With HSE06, we obtain for monoclinic (P21/c) Hf0.5Zr0.5O2 with Se on 1.56% of the anion sites (stress-free, one quasi-random Hf16Zr16O63Se cell) a mean static k value at fixed strain of 19.1, a smallest eigenvalue of the static εr tensor at zero strain change of 15.9, a second-largest principal static permittivity at constant strain of 19.7 and a maximum principal value of the clamped static dielectric tensor (constant strain) of 21.5.
With LDA, we obtain for polar orthorhombic (Pca21) Hf0.75Zr0.25O2 with Si on 6.25% of the cation sites (stress-free, one quasi-random Hf23Zr7Si2O64 cell) a mean static k value at fixed strain of 24.7, a clamped static relative permittivity along a (long axis) of 19.4, a κ along b (static, fixed strain) of 27.8 and a clamped static relative permittivity along the polar axis c of 26.9.
Calculations on rocksalt MgO with 4 Y_Mg and 2 V_Mg per 16 f.u. (lowest-energy config. found, stress = 0, SG C2, pseudocubic a ≤ b ≤ c, single domain, 0 K, const. strain) with PBEsol (remark: the same calculation in r2SCAN+rVV10 missed its lab check; r2SCAN+rVV10 misses the rise in permittivity seen in real (Be,Mg)O films) yield an average total (electronic + ionic) dielectric constant of 23.2, a static relative permittivity along the a axis of 11.5, a static permittivity in the b direction of 29.0 and a zero-frequency relative permittivity for E ∥ c of 29.0.
Calculations on tetragonal (P42/nmc) HfO2 with Y on 6.25% of the cation sites and compensating vacancies on 1.56% of the O sites, with the dopants filling adjacent cation planes in turn, normal to the polar phase's b axis (stress-free, Hf30Y2O63 cell) with r2SCAN (remark: the same calculation in r2SCAN+rVV10 missed its lab check; the tetragonal cell is distorted, and is tetragonal only on average; the cell is held, and may deform if free; functionals disagree widely) yield a mean static k value at fixed strain of 62.6, a smallest eigenvalue of the static εr tensor at zero strain change of 20.1, a second-largest principal static permittivity at constant strain of 56.6 and a maximum principal value of the clamped static dielectric tensor (constant strain) of 111.1.
With HSE06, we obtain for tetragonal HfO2 in P42/nmc with Y at 12.5% and Ge at 6.25% of the cation sites and O vacancies at 3.12% of the O sites for charge neutrality (zero external stress, random alloy modelled by one Hf26Y4Ge2O62 SQS) (remark: the same calculation in r2SCAN+rVV10 missed its lab check; the tetragonal cell is distorted, and is tetragonal only on average) a mean static k value at fixed strain of 29.9, a smallest eigenvalue of the static εr tensor at zero strain change of 25.0, a second-largest principal static permittivity at constant strain of 31.9 and a maximum principal value of the clamped static dielectric tensor (constant strain) of 32.7.
With LDA, we obtain for Y,Cl-codoped t-ZrO2 (P42/nmc) with 3.12% Y on the cation sublattice and 1.56% Cl on the anion sublattice (zero external stress, random alloy modelled by one Zr31YO63Cl SQS) (remark: the same calculation in r2SCAN+rVV10 missed its lab check; the cell is held, and may deform if free) a mean static k value at fixed strain of 44.9, a smallest eigenvalue of the static εr tensor at zero strain change of 20.9, a second-largest principal static permittivity at constant strain of 52.8 and a maximum principal value of the clamped static dielectric tensor (constant strain) of 60.9.
Calculations on Sb-substituted anatase TiO2 with 4 of the Ti atoms replaced and 1 removed in every 12 formula units (lowest-energy configuration found, relaxed to zero stress, space group P1, parent anatase axes with a ≤ b, single domain at 0 K and constant strain) with LDA (remark: the same calculation in r2SCAN+rVV10 missed its lab check) yield an average total (electronic + ionic) dielectric constant of 19.3, a static relative permittivity along the a axis of 22.8, a static permittivity in the b direction of 19.6 and a zero-frequency relative permittivity for E ∥ c of 15.4.
With r²SCAN+rVV10, we obtain for tetragonal (P42/nmc) ZrO2 with N on 1.56% and Cl on 1.56% of the anion sites (supercell of Zr32O62NCl, σij = 0 for all components) (remark: this method missed its lab check; the tetragonal cell is distorted, and is tetragonal only on average; functionals disagree widely) a mean static k value at fixed strain of 51.7, a smallest eigenvalue of the static εr tensor at zero strain change of 19.6, a second-largest principal static permittivity at constant strain of 57.6 and a maximum principal value of the clamped static dielectric tensor (constant strain) of 77.8.
Calculations on tetragonal (P42/nmc) ZrO2 with Sc on 12.5% of the cation sites and compensating vacancies on 3.12% of the O sites (clamped to the polar phase's (111) plane at 0% biaxial strain, in its own lowest orientation, one quasi-random Zr28Sc4O62 cell) with PBEsol (remark: the same calculation in r2SCAN+rVV10 missed its lab check) yield a mean static k value at fixed strain of 43.9, a strain-clamped static relative permittivity normal to the film, c axis at about 55° to the normal of 39.2, a smallest eigenvalue of the static εr tensor at zero strain change of 22.5, a second-largest principal static permittivity at constant strain of 50.8 and a maximum principal value of the clamped static dielectric tensor (constant strain) of 58.5.
Calculations on perovskite CaTiO3 with 2 Nd for Ca and 1 Ca vacancy in 8 formula units (lowest arrangement found, stress-free, space group Pmm2, pseudocubic axes a ≤ b ≤ c, single domain at 0 K and fixed strain) with LDA (remark: the same calculation in r2SCAN+rVV10 missed its lab check; the perovskite cell's tilts and polarity may come from its cation order; a very soft mode makes the permittivity uncertain along one axis; the cell is polar, so this may be a frozen ferroelectric's response; r2SCAN+rVV10 overestimates undoped CaTiO3's permittivity) yield an average total (electronic + ionic) dielectric constant of 96.7, a static relative permittivity along the a axis of 156, a static permittivity in the b direction of 85.5 and a zero-frequency relative permittivity for E ∥ c of 48.9.
With LDA, we obtain for Cd-substituted perovskite SrHfO3 (1 Cd on Sr sites per 8 formula units) (fully relaxed, space group P-4m2, pseudocubic a ≤ b ≤ c, single-domain response at constant strain, 0 K) (remark: the same calculation in r2SCAN+rVV10 missed its lab check) an average total (electronic + ionic) dielectric constant of 50.3, a static relative permittivity along the a axis of 48.1, a static permittivity in the b direction of 48.1 and a zero-frequency relative permittivity for E ∥ c of 54.6.